Calculated properties

Y2Co6Al3B (P-6m2, #187); DFT-HSE06; calculated band gap E_g 0.00 eV
Ti2NbCu6Al3 (P4/mmm, #123), -0.5% biaxial strain parallel to (001); DFT-HSE06; calculated band gap E_g 0.00 eV
Ge3Si6C (Imm2, #44); DFT-HSE06; calculated band gap E_g 0.59 eV
K2CrCl2Br2 (I4/mmm); r2SCAN+SOC; calculated band gap E_g 0.00 eV
NbCo4Pt (F-43m, #216); TM; calculated band gap E_g 0.00 eV
PbCdSSe (Cm, #8), fixed PbHgSSe cell; DFT-PBEsol; calculated band gap E_g 0.53 eV
zinc-blende beryllium selenide (F-43m, #216), -1% biaxial strain parallel to (111); DFT-HSE06; calculated band gap E_g 3.41 eV; vs experiment: unstrained BeSe (adamantine, F-43m): band gap 4.3 eV (300 K)
Ni3GeSi2 (Pmm2, #25), shear strain of +2.25% between the [001] and [100] directions; LAK; calculated band gap E_g 0.00 eV